First-principles data

Crystal, System, Method, Remark, Result
"hydroxylated α-cristobalite SiO₂(101) (single silanols, 4.9 OH/nm²)", "Al atom (in C2H6AlO; bonded to O and C, and to 2 O of the surface) of the adsorbed product of the step O-AlMe2* + N2O → O-AlMe(OMe)* + N2 (earlier: AlMe3 monomer binds at O-H and loses Me as CH4), 0.61 nm⁻² coverage", r2SCAN ΔSCF on r2SCAN+rVV10 geometries, "its lab check passed, but had no case like this; its calibration, in a metal, may not carry over; the product may have lower forms", "core-level Al 2p3/2 binding energy (from the vacuum level of the adsorbate-free surface, calibrated to one measured line) 79.55 eV"
"Al₂O₃(1-102) (α phase, clean surface)", "ordered monolayer of the amine C4H11N (R-NH2 → RNH2*, R = butyl)", optB88-vdW on rev-vdW-DF2 geometries, "not checked against measurements; a small difference, which magnifies errors", "reaction energy per added molecule (on going from 2.74 to 4.11 per nm², negative if favourable) -2.0 eV"
free-standing (100) slab of antipolar orthorhombic (Pbca) Hf₀.₅Zr₀.₅O₂ with 6 cation layers, "indexed using lattice parameters 10.0, 5.2 and 5.1 Å, alternating planes of hafnium and zirconium, uptake of 1 NH₃ per 27 Å² cell on each face", LDA on r2SCAN+rVV10 geometries, not checked against measurements; sensitive to the arrangement of H, magnitude of the difference between its faces' vacuum levels 0.01 eV
short-circuited TiC(001)/PbZr₀.₅Ti₀.₅O₃(001)/TiC(001) heterostructure with PbZr₀.₅Ti₀.₅O₃ in the tetragonal P4mm phase, "16 cation planes thick, ending in (Zr,Ti)O2 below and PbO above, ordered alloy, rock-salt TiC strained to fit the film, abrupt single-domain model", RPBE on r2SCAN+rVV10 geometries, "not checked against measurements; the electrode is strained by up to 7.7%; carriers spilled into the film in r2SCAN+rVV10, so barriers and fields reflect a pinned band edge, not the interface", difference between the polarities in the two interfaces' mean electron barrier (polarized up minus down) -0.32 eV
amorphous InGaZnO_x (In/Ga/Zn molar ratio 4/1/1), "In atom (bonded to 6 O; 3.81 Å from the defect) at two interstitial H from a split H2 (charge 0; as one H on metal and a hydroxyl; the metals nearest to either H are In at 1.8 Å, In at 2.6 Å, In at 2.6 Å, In at 2.6 Å and In at 2.7 Å)", r2SCAN meta-GGA, not checked against measurements; a learned potential made the glass; with the core hole its sign may differ, initial-state In 1s binding-energy shift (relative to its element's mean in the defect-free film) -0.84 eV; initial-state In 1s binding-energy shift (relative to the same atom without the defect) -0.23 eV
a bilayer of MoSSe (S-Mo-Se from the bottom) on MoSSe (Se-Mo-S from the bottom) in AbA BcB stacking, "at -4% biaxial strain, sites lettered from the bottom, anions in capitals", optB86b-vdW, not checked against measurements, electrostatic potential step (vacuum above minus below) -59.7 mV; interlayer shear mode of rigid layers 19.0 cm-1; interlayer breathing mode of rigid layers 31.7 cm-1; splitting of the top two valence bands at K 60 meV; mean electrostatic potential at the upper layer's atoms minus the lower's -57.3 mV
clean MgO(100) surface, "one impact of a neutral 50 eV Ar atom, incident along the normal, aimed at a point 0.1 Å from the middle of the widest gap between the top atoms, on a line that passes 1.40 Å from O at the top and 1.45 Å from Mg at the top, slab at 0 K", r2SCAN molecular dynamics, "the total energy wasn't well conserved; one trajectory, not a mean", greatest recoil energy of any of the slab's Mg atoms 6.00 eV; greatest recoil energy of any of the slab's O atoms 6.07 eV
bare Ir(111) slab, "surface Ir atom (bonded to 9 Ir, and to W of the adsorbate; 0.2 Å above the adsorbate-free surface's top heavy atom; one of 2 alike) beside the adsorbed product of the step WCl4* → WCl3* + Cl* (earlier: WCl5 dissociates at its bond to Cl), 0.98 nm⁻² coverage", r2SCAN+rVV10, the product may have lower forms, shortest bond length Ir-Ir 2.63 Å; longest bond length Ir-Ir 2.93 Å; bond length Ir-W (to the adsorbate) 2.39 Å